## perovskite-type SrTiO3 in which lanthanum replaces 1 of the strontium atoms and aluminum replaces 1 of the titanium atoms in 4 formula units, lowest in energy of the configurations sampled, (001) film biaxially strained by -2%, P2 structure, pseudocubic setting a ≤ b
PBEsol on r²SCAN+rVV10 geometries results
remark: not checked against measurements; for one orientation of the dopants
a-axis Born effective charge averaged over the O atoms: -2.92 e
average Born effective charge of O along the b axis: -2.99 e
mean Z*cc(O): -2.90 e

## perovskite compound SrZrO3, biaxially strained (001) film, ε = -1%, space group P21/m, pseudo-cubic frame with a ≤ b
PBEsol on r²SCAN+rVV10 geometries results
remark: not checked against measurements
a-axis Born effective charge averaged over the O atoms: -2.82 e
average Born effective charge of O along the b axis: -2.80 e
mean Z*cc(O): -2.80 e

## Al-substituted anatase TiO2 with 2 Al on the Ti sublattice and 1 vacancy on the O sublattice per 8 f.u., lowest arrangement found, (101) film at +2% biaxial strain, space group P-1, the ideal anatase cell's axes
PBEsol on r²SCAN+rVV10 geometries results
remark: not checked against measurements; for one orientation of the dopants
a-axis Born effective charge averaged over the O atoms: -2.54 e
average Born effective charge of O along the b axis: -2.40 e
mean Z*cc(O): -2.42 e

## perovskite compound SrSnO3, coherent (001) layer, biaxial misfit strain um = +3%, Pnma phase, pseudo-cubic axes ordered a ≤ b
PBEsol on r²SCAN+rVV10 geometries results
remark: not checked against measurements
a-axis Born effective charge averaged over the O atoms: -2.31 e
average Born effective charge of O along the b axis: -2.31 e
mean Z*cc(O): -2.22 e